Simulation summary

Q: What does SevenNet-l3i5 (machine-learned potential) give for Ba2OBrI in C2/m?
A: The bulk modulus is 16 GPa.